Crystal  Case  Method  Remark  ¹⁷O NMR quadrupolar coupling parameter C_Q [MHz]  Quadrupolar asymmetry
low-density non-crystalline InGaZnO₄ (mass density 4.75 g/cm³)  O atom (bonded to 4 Zn; 3.52 Å from the defect) at an O vacancy holding two H (charge 0; as two H on metals; the missing O was bonded to 1 In and 3 Zn; nearest metals Zn at 1.9 Å, In at 2.0 Å, Zn at 2.1 Å, Zn at 2.9 Å and Zn at 3.1 Å)  r²SCAN  such values missed their lab check; a learned potential made the glass  -3.17  0.34